| formula | space group | system | functional | remark | result |
|---|---|---|---|---|---|
| wurtzite GaN | P63mc | Mn on Ga's site next to Sn on Ga's site, net spin 3 μB at charge +2 and 4 μB at charge +1 | r2SCAN | the pair isn't bound at some charges; such barriers missed their lab check, and real ones can be far lower | Marcus barrier height for electron trapping at the defect with charge +2 0.85 eV; classical hole capture barrier at charge +1 from the configuration coordinate diagram 0.02 eV; Marcus barrier for hole capture in charge state +1 0.02 eV |
| ZB InP | - | indium-site antimony, total spin moment of 0 μB in the +2 charge state and 1 μB in the +1 charge state | HSE06 | - | (2+/1+) double donor level above the valence band 0.86 eV; (2+/1+) double donor level below the conduction band 0.49 eV |
| reaction Cu(hfac)(cod)(g) + Al(CH3)3(g) → Cu(s) + Al(hfac)(CH3)2(g) + cod(g) + CH3(g) | - | cod: 1,5-cyclooctadiene, hfac: hexafluoroacetylacetonate | r²SCAN+rVV10//rev-vdW-DF2 | this method missed its lab check, putting depositions too far uphill | electronic reaction energy ΔEr -0.39 eV; reaction Gibbs energy at 200 °C with all gaseous species at partial pressures of 1 bar -1.14 eV; reaction Gibbs energy at 300 °C with all gaseous species at partial pressures of 1 bar -1.28 eV; reaction Gibbs energy at 400 °C with all gaseous species at partial pressures of 1 bar -1.42 eV |
| α-cristobalite SiO2(101) surface with 4.9 single silanol groups/nm² | - | reaction Y-O-H* + LaCp3 → Y-O-La(C5H5)2* + CpH (next cycle's ligand exchange; following O-H* + YCp3 → O-Y(C5H5)2* + CpH and then O-Y(C5H5)2* + H2O → O-Y(C5H5)(OH)* + CpH and then O-Y(C5H5)(OH)* + H2O → O-Y(OH)2* + CpH; the grafted Y is bonded to three O and one OH of the surface), 1.63 nm² supercell | r²SCAN+rVV10 | a surface group had already gained or lost an atom, unlike in the equation; the starting fragment isn't quite the equation's | change in zero-point energy from the adsorbed initial state to the transition state -0.09 eV; ZPE(TS) − ZPE(separated reactants) -0.07 eV; change in zero-point energy upon adsorption, before any reaction 0.01 eV; zero-point energy correction to the reaction energy (separated reactants to separated products) 0.01 eV |
| MoF5 adsorbed on Si-terminated Mo3Si(110) precovered with 7.4 Cl per nm² | - | 1.35 nm² cell | RPBE//rev-vdW-DF2 | the same calculation in rev-vdW-DF2 missed its lab check on clean surfaces; the layer rearranges into a higher form than its reference, and a lower one may exist; it may split as it lands; an adsorbed state may be short-lived | change in E_ads with respect to the pristine surface (positive = less strongly bound) 2.61 eV |
| bare Rh(111) | - | O atom (bonded to N) of intact adsorbed Co(CO)3(NO), coverage 1.01 per nm² | PBEsol ΔSCF on r²SCAN+rVV10 geometries | its lab check passed, but had no case like this; at best metastable, as a reacted form is lower; a charge-transfer final state, so the main line may lie higher | O 1s binding energy (referenced to the Fermi level, calibrated to one measured line) 532.83 eV |
| H2O(a) → OH(a) + H(a) on the Ir(211) surface with a preadsorbed oxygen density of 9.1 atoms/nm² | - | surface cell area 1.09 nm² | harmonic transition-state theory on optB88-vdW//rev-vdW-DF2 | the same calculation in rev-vdW-DF2 missed its lab check on clean surfaces' barriers; the layer has a lower arrangement that the search missed; the search may have missed a lower arrangement of the layer | log10 of the forward rate constant in s⁻¹ at 200 °C -0.7; log10 of the forward rate constant in s⁻¹ at 300 °C 1.6; log10 of the forward rate constant in s⁻¹ at 400 °C 3.3; base-10 logarithm of the reaction probability per incident gas molecule at 300 °C, if not blocked by the layer -6.2 |
| C | Fd-3m | Ag on C's site, charge +2, spin 1/2, about C3v symmetry, nucleus: Ag with 12 C at 1.89 to 2.56 Å, part of the defect, 1.89 Å from the atom with the most spin | r²SCAN on HSE06 geometries | - | ∫(ρ↑ − ρ↓) dV over the atom's Voronoi cell 0.134 electrons |